r²SCAN+rVV10 shifted to the HSE06 gap predicts that Cs3Er2I9 [P63/mmc] has a refractive index at 589 nm (across c) of 2.03 and a refractive index at 589 nm (along c) of 2.02.

r2SCAN predicts that Nb2Au3 [I4/mmm] has an elastic constant (C11) of 243 GPa, an elastic constant (C12) of 138 GPa, an elastic constant (C13) of 149 GPa, an elastic constant (C33) of 254 GPa, an elastic constant (C44) of 76.9 GPa and an elastic constant (C66) of 40.0 GPa.

r²SCAN+rVV10 predicts that SrAg₈Te₆ [R3̄] has a computed band gap with spin-orbit coupling of 0.00 eV.

r2SCAN gives LaTiP₂ [R3̄m] a mean interband ε2 from 800 to 2500 nm of 13.